Task: estimate the LC-ωPBE-D3(BJ)/SMD//B3LYP-D4 result for the aqueous oxidation of the Si-H bond of Si(GeH3)(SiH3)(OH)-H (a cluster model of SiGe) by H2O2 (3 further explicit waters, etchant at 1 mol/L, an alternative to the lowest path found, multistep oxidation) (remark: this method missed its lab check).
Answer: Gibbs energy barrier at 25 °C (largest rise from the reactants or any minimum reached first) 147.2 kJ/mol

Q: What does r2SCAN+rVV10 give for the reaction GeH2(g) → GeH2* (addition to dangling bonds; the Ge atom bridges the two sites) at two bonded surface atoms (bare Ge and bare Ge) on Si(110) surface with all other surface sites capped by H (1.25 nm² supercell) (remark: this method missed its lab check on barriers; no saddle was found)?
A: The activation barrier (from the start of the path) is 0.00 eV.